* diamond cubic Si (Fd-3m), Te on Si's site next to interstitial F, charge +1: DFT (r2SCAN) (remark: such values missed their lab check; one k-point can split like atoms by about 0.3 eV; the frozen core may make Si's shifts 10 to 20% too large) Si 2p binding energy shift relative to defect-free bulk in the initial-state approximation (single atom 0.6 Å from the defect centre) 0.92 eV, mean initial-state Si 2p binding energy shift of 3 atoms at 2.5 Å from the defect centre, relative to the pristine crystal 0.11 eV, mean initial-state Si 2p binding energy shift of 3 atoms at 3.9 Å from the defect centre, relative to the pristine crystal 0.15 eV, mean initial-state Si 2p binding energy shift of 3 atoms at 4.0 Å from the defect centre, relative to the pristine crystal 1.00 eV, mean initial-state Si 2p binding energy shift of 3 atoms at 4.5 Å from the defect centre, relative to the pristine crystal 0.08 eV, mean initial-state Si 2p binding energy shift of 5 atoms at 4.6 Å from the defect centre, relative to the pristine crystal 0.38 eV
* 4H-SiC (P63mc), vacancy of C next to a vacancy of C, 4H polytype, charge -2, on the C site with 4 Si at 1.89 Å: DFT (r2SCAN) (remark: such values missed their lab check; the frozen core may make Si's shifts 10 to 20% too large) Si 2p binding energy shift relative to defect-free bulk in the initial-state approximation (single atom 3.3 Å from the defect centre) -0.99 eV
* α-quartz SiO2 (P3221), Al on Si's site next to As on Si's site, charge 0: DFT (r2SCAN) (remark: such values missed their lab check) Si 2p binding energy shift relative to defect-free bulk in the initial-state approximation (single atom 4.1 Å from the defect centre) -0.64 eV, Si 2p binding energy shift relative to defect-free bulk in the initial-state approximation (single atom 4.5 Å from the defect centre) 0.53 eV
* β-Si₃N₄, Hf_Si–Vac_N center, net charge +1, on the nitrogen lattice site with 3 N–Si bonds of 1.73 Å: DFT (r2SCAN) (remark: such values missed their lab check; the frozen core may make Si's shifts 10 to 20% too large) Si 2p binding energy shift relative to defect-free bulk in the initial-state approximation (single atom 2.2 Å from the defect centre) 0.94 eV, Si 2p binding energy shift relative to defect-free bulk in the initial-state approximation (single atom 2.3 Å from the defect centre) 0.81 eV, Si 2p binding energy shift relative to defect-free bulk in the initial-state approximation (single atom 3.1 Å from the defect centre) 0.36 eV, Si 2p binding energy shift relative to defect-free bulk in the initial-state approximation (single atom 3.2 Å from the defect centre) 0.36 eV